Simulation summary

| Formula | Space group | Case | Method | Remark | Result |
|---|---|---|---|---|---|
| c-silicon | - | oxygen at an interstitial site neighboring substitutional platinum, charge 0, Cs symmetry, local vibrational mode: the 2nd highest of 2, mostly of atoms other than the defect's O | r2SCAN | - | squared amplitude of the normalised mass-weighted eigenvector on a Si atom 1.62 Å from the defect O, larger of 2 such values 0.50; kinetic energy fraction of the mode localized on the smaller contributor of the 2 Si neighbors at 1.62 Å from the defect O 0.46 |
| alpha-quartz silica | - | germanium incorporated on the silicon sublattice neighboring carbon incorporated on the silicon sublattice, charge 0, C1 symmetry, local vibrational mode: the 4th highest of 5, in a phonon gap | r2SCAN | - | mode kinetic energy fraction on O at 1.40 Å from the defect C atom (higher value of 2 such neighbors) 0.27; fractional contribution of the defect's carbon atom to the kinetic energy of the mode 0.20; mode kinetic energy fraction on the top contributor of 3 nearby Si atoms 0.15; fraction of the mode's kinetic energy on one O atom 1.39 Å from the defect C atom 0.12; fraction of the mode's kinetic energy on one O atom 1.38 Å from the defect C atom 0.09; mode kinetic energy fraction on the 2nd-largest contributor of 3 nearby Si atoms 0.06 |
| 4H-SiC | P63mc | Mg on Si's site next to Mg on Si's site, 4H polytype, charge -1, C1 but nearly Cs symmetry, local vibrational mode: the 2nd highest of 3, mostly of atoms other than the defect's Mg, in a phonon gap | r2SCAN | the ground state's spin is unsure | squared amplitude of the normalized mass-weighted eigenvector on a C atom 2.09 Å from the defect Mg 0.60; fraction of the mode's kinetic energy on a nearby Si atom 0.06; fractional contribution of the defect's magnesium atom to the kinetic energy of the mode 0.05 |
| wurtzite gallium nitride | P6$_{3}$mc | nitrogen-on-gallium antisite defect, charge +2, Cs symmetry, local vibrational mode: the 5th highest of 7, mostly of atoms other than the defect's N, in a phonon gap | r2SCAN | - | mode KE fraction on an N neighbour at 1.41 Å from the defect N (higher value of 2 such neighbours) 0.41; fraction of the mode's kinetic energy on an N atom 1.41 Å from the defect N (smaller fraction of 2 such atoms) 0.40; normalised kinetic energy distribution (KED) weight in the mode for a neighbouring N atom 1.30 Å away from the defect's N 0.11 |
| α-germanium | - | hydrogen at an interstitial site neighboring substitutional carbon, at the measured lattice, charge -1, C3v symmetry, local vibrational mode: the 4th highest of 4 | r2SCAN | - | fractional contribution of the defect's carbon atom to the kinetic energy of the mode 0.85; fractional contribution of the defect's hydrogen atom to the kinetic energy of the mode 0.07; largest single-atom fractional contribution to the mode kinetic energy among the 3 Ge neighbors 2.06 Å away from the C of the defect 0.02; fraction of the mode's kinetic energy on a Ge atom 2.06 Å from the defect's C atom (2nd largest fraction among 3 such atoms) 0.02; 3rd highest kinetic energy distribution (KED) fraction among the 3 germanium atoms 2.06 Å from the defect's carbon 0.02; displacement angle θ relative to ⟨111⟩ (defect C) 0 deg |
| monoclinic HfO2 | P21/c | Sn on Hf's site next to interstitial N, charge +2, C1 symmetry, local vibrational mode: the 2nd highest of 2, an asymmetric O-N-O stretch | r2SCAN | - | fractional contribution of the defect's nitrogen atom to the kinetic energy of the mode 0.62; fraction of the mode's kinetic energy on one O atom 1.38 Å from the defect N atom 0.20; fraction of the mode's kinetic energy on one O atom 1.35 Å from the defect N atom 0.12 |
| rutile tin dioxide | - | carbon incorporated on the oxygen sublattice, charge +2, C1 symmetry, local vibrational mode: the highest of 3, mainly a stretch of O-C | r2SCAN | - | fractional contribution of the defect's carbon atom to the kinetic energy of the mode 0.65; fraction of the mode's kinetic energy on one O atom 1.27 Å from the defect C atom 0.34; tilt of the defect C atom's oscillation direction away from the c-axis 83 deg |
| cubic yttrium oxide | - | nitrogen incorporated on the oxygen sublattice neighboring hafnium incorporated on the yttrium sublattice, charge +1, C1 symmetry, local vibrational mode: the only one, mainly a stretch of Hf-N | r2SCAN | may lie within the host's longitudinal optical band | fractional contribution of the defect's nitrogen atom to the kinetic energy of the mode 0.40; fraction of the mode's kinetic energy on one O atom 2.76 Å from the defect N atom 0.15; mode kinetic energy fraction on the top contributor of 3 nearby O atoms 0.11; mode kinetic energy fraction on the 2nd-largest contributor of 3 nearby O atoms 0.11; squared amplitude of the normalized mass-weighted eigenvector on a nearby O atom (3rd largest value among 3 such atoms) 0.07; fraction of the mode's kinetic energy on one O atom 2.77 Å from the defect N atom 0.07 |
| rhombohedral lanthanum aluminate | R-3c | hydrogen at an interstitial site, charge +1, C1 symmetry, local vibrational mode: the 3rd highest of 3, a bend or wag of H across its bond to O | r2SCAN | - | fractional contribution of the defect's hydrogen atom to the kinetic energy of the mode 0.87; fraction of the mode's kinetic energy on one O atom 0.98 Å from the defect H atom 0.02; tilt of the defect H atom's oscillation direction away from the c-axis 67 deg |
| monoclinic zirconia | P2$_{1}$/c | titanium incorporated on the zirconium sublattice neighboring carbon incorporated on the oxygen sublattice, charge +2, at a 3-fold site of O, C1 symmetry, local vibrational mode: the only one | r2SCAN | - | fractional contribution of the defect's carbon atom to the kinetic energy of the mode 0.67; fraction of the mode's kinetic energy on one O atom 1.46 Å from the defect C atom 0.18; fraction of the mode's kinetic energy on one O atom 1.49 Å from the defect C atom 0.09; squared amplitude of the normalized mass-weighted eigenvector on a Ti atom 1.98 Å from the defect C 0.02 |
| 2H-MoS2 | P63/mmc | O on S's site next to W on Mo's site, 2H polytype, at the measured lattice, charge 0, Cs symmetry, local vibrational mode: the highest of 3 | r2SCAN | - | fractional contribution of the defect's oxygen atom to the kinetic energy of the mode 0.86; squared amplitude of the normalised mass-weighted eigenvector on a Mo atom 2.08 Å from the defect O, larger of 2 such values 0.03; kinetic energy fraction of the mode localized on the smaller contributor of the 2 Mo neighbors at 2.08 Å from the defect O 0.02; tilt of the defect O atom's oscillation direction away from the c-axis 10 deg |
| 2H-tungsten diselenide | P6$_{3}$/mmc | niobium incorporated on the tungsten sublattice neighboring nitrogen incorporated on the selenium sublattice, 2H polytype, at the measured lattice, charge 0, Cs symmetry, local vibrational mode: the 2nd highest of 3, mainly a stretch of Nb-N | r2SCAN | - | fractional contribution of the defect's nitrogen atom to the kinetic energy of the mode 0.92; squared amplitude of the normalized mass-weighted eigenvector on a Nb atom 2.02 Å from the defect N 0.06; tilt of the defect N atom's oscillation direction away from the c-axis 50 deg |
| beta-silicon nitride | - | boron incorporated on the silicon sublattice, charge -1, Cs symmetry, local vibrational mode: the 2nd highest of 3, mostly of atoms other than the defect's B, in a phonon gap | r2SCAN | - | squared amplitude of the normalized mass-weighted eigenvector on a nearby Si atom (3rd largest value among 5 such atoms) 0.06; mode kinetic energy fraction on the 4th-largest contributor of 5 nearby Si atoms 0.03; mode kinetic energy fraction on the 5th-largest contributor of 5 nearby Si atoms 0.02 |
| wurtzite ZnO | P63mc | Ag on Zn's site next to interstitial H, charge 0, Cs symmetry, local vibrational mode: the 2nd highest of 4, a bend or wag of H across its bond to O | r2SCAN | - | fractional contribution of the defect's hydrogen atom to the kinetic energy of the mode 0.91; fraction of the mode's kinetic energy on one O atom 0.98 Å from the defect H atom 0.06; tilt of the defect H atom's oscillation direction away from the c-axis 16 deg |
| beta-Ga2O3 | C2/m | C on O's site next to C on O's site, charge -2, at a 3-fold site of O, Ci but nearly C2h symmetry, local vibrational mode: the highest of 3, shared by the defect's C and C | r2SCAN | - | fraction of the mode's kinetic energy on one of the two C atoms of the defect 0.49; mode kinetic energy fraction on the second of the defect's two C atoms 0.49 |
| bixbyite In2O3 | Ia-3 | C on O's site next to C on O's site, charge +2, C2 symmetry, local vibrational mode: the only one, mainly a stretch of C-C | r2SCAN | - | fraction of the mode's kinetic energy on one of the two C atoms of the defect 0.50; mode kinetic energy fraction on the second of the defect's two C atoms 0.50; angle between ⟨110⟩ and the displacement of the other of the two C atoms in the defect 21 deg |
| HZO | Pc | hydrogen at an interstitial site neighboring carbon incorporated on the oxygen sublattice, polar orthorhombic phase, Hf and Zr in alternate (001) planes, charge +1, at a 3-fold site of O, C1 symmetry, local vibrational mode: the highest of 4, mainly a stretch of C-H | r2SCAN | the structure may be metastable in r2SCAN | fractional contribution of the defect's hydrogen atom to the kinetic energy of the mode 0.93; fractional contribution of the defect's carbon atom to the kinetic energy of the mode 0.07 |
| alpha-Al2O3 | R-3c | C on Al's site next to Ga on Al's site, charge +1, C1 symmetry, local vibrational mode: the highest of 3 | r2SCAN | - | fractional contribution of the defect's carbon atom to the kinetic energy of the mode 0.75; fraction of the mode's kinetic energy on one O atom 1.29 Å from the defect C atom 0.14; fraction of the mode's kinetic energy on one O atom 1.30 Å from the defect C atom 0.06; tilt of the defect C atom's oscillation direction away from the c-axis 89 deg |
| zinc blende GeSi | - | hydrogen at an interstitial site neighboring phosphorus incorporated on the germanium sublattice, an ordered alloy, charge 0, C3v symmetry, local vibrational mode: the 4th highest of 4, 2-fold degenerate | r2SCAN | - | squared amplitude of the normalized mass-weighted eigenvector on a Si atom 1.54 Å from the defect H 0.32; fractional contribution of the defect's phosphorus atom to the kinetic energy of the mode 0.16; largest single-atom fractional contribution to the mode kinetic energy among the 3 Si neighbors 2.32 Å away from the P of the defect 0.10; fraction of the mode's kinetic energy on a Si atom 2.32 Å from the defect's P atom (2nd largest fraction among 3 such atoms) 0.10; 3rd highest kinetic energy distribution (KED) fraction among the 3 silicon atoms 2.32 Å from the defect's phosphorus 0.09; fraction of the mode's kinetic energy on a nearby Ge atom 0.03 |
| InGaZnO4 | P2/m | interstitial N, Ga and Zn ordered in rows, charge +2, C1 symmetry, local vibrational mode: the 3rd highest of 3 found about its light atoms, mostly of atoms other than the defect's N | r2SCAN | further local modes may be missing | fraction of the mode's kinetic energy on one O atom 1.37 Å from the defect N atom 0.45; fraction of the mode's kinetic energy on one O atom 1.34 Å from the defect N atom 0.37; fractional contribution of the defect's nitrogen atom to the kinetic energy of the mode 0.04 |
| zinc blende aluminum arsenide | - | hydrogen at an interstitial site neighboring oxygen incorporated on the arsenic sublattice, charge 0, Cs symmetry, local vibrational mode: the 4th highest of 10 found about its light atoms | r2SCAN | further local modes may be missing | fractional contribution of the defect's oxygen atom to the kinetic energy of the mode 0.68; mode kinetic energy fraction on Al at 1.88 Å from the defect O atom (higher value of 2 such neighbors) 0.10; KE(Al)/KE(mode) for Al at 1.88 Å from defect O (lower ratio of 2 such atoms) 0.10; fractional contribution of the defect's hydrogen atom to the kinetic energy of the mode 0.09; displacement angle θ relative to ⟨110⟩ (defect O) 0 deg |
| hafnon (hafnium silicate) | - | hydrogen at an interstitial site neighboring nitrogen incorporated on the oxygen sublattice, charge 0, C1 symmetry, local vibrational mode: the highest of 3, mainly a stretch of N-H | r2SCAN | - | fractional contribution of the defect's hydrogen atom to the kinetic energy of the mode 0.94; fractional contribution of the defect's nitrogen atom to the kinetic energy of the mode 0.06; tilt of the defect H atom's oscillation direction away from the c-axis 89 deg |